DFT results

When an N atom (in C4H12N2Si; bonded to 2 C and Si; N-C 1.45 Å, N-Si 1.71 Å) of the adsorbed product of the step N-SiH(NMe2)2* + H → N-SiH(NMe2)(NMeCH2)* + H2 (earlier: SiH(NMe2)3 binds at N-H and loses NMe2 as HNMe2) on (0001) surface of β-Si3N4 with NH2 and NH coverages of 6.0 and 6.0 nm⁻² (0.67 nm⁻² coverage) is calculated with PBEsol ΔSCF on r2SCAN+rVV10 geometries (remark: its lab check passed, but had no case like this; the product may have lower forms), the N 1s core-level binding energy (CLBE, from the surface's pre-adsorption vacuum level, aligned to one measured peak) is 402.82 eV and the ΔBE(N 1s) vs. the substrate peak is 2.27 eV.